Calculated properties

DFT (r2SCAN) run on Mg3HgTeSe3 (R3m, no. 160) finished: computed band gap = 1.52 eV
hybrid DFT (HSE06) run on Pb4Sn2S3Te3 (P3m1, no. 156) finished: computed band gap = 0.52 eV
hybrid DFT (HSE06) run on MnNi5Ga4 (P4/mmm) finished: computed band gap = 0.00 eV
DFT (r2SCAN) run on L12 Fe3Ga, 120-degree spin ordering finished: computed band gap = 0.00 eV
mBJ run on Ga3Al5As8 (Cm, no. 8), Cm ordering, 50% unlike pairs finished: computed band gap = 1.89 eV
hybrid DFT (HSE06) run on HgZn4S2Te3 (Cm, no. 8), biaxially strained by -1.5% in the (001) plane finished: computed band gap = 1.48 eV
mBEEF run on MoCo3Si5 (P3m1, no. 156) finished: computed band gap = 0.00 eV
DFT (r2SCAN) run on Al (Fm-3m), +2.25% shear strain between [001] and [110] finished: computed band gap = 0.00 eV; vs experimental value: unstrained Al (Fm-3m): band gap 0 eV (a metal, no gap)
DFT-PBEsol run on GeO2 (C2/m, no. 12), -0.5% [001] uniaxial strain finished: computed band gap = 3.53 eV; vs experimental value: unstrained GeO2 (rutile, P42/mnm): band gap 4.68 eV
r2SCAN+rVV10 run on H4GeNCl3 (R3, no. 146), keeping the H4SnNCl3 lattice finished: computed band gap = 3.23 eV
hybrid DFT (HSE06) run on AsSbSeTe2 (C2, no. 5), at p = 3 GPa finished: computed band gap = 0.00 eV
HSEsol run on pyrite-type PbO2, biaxially strained by -0.5% in the (001) plane finished: computed band gap = 0.00 eV; vs experimental value: unstrained PbO2 (β, P42/mnm): optical gap 1.7 eV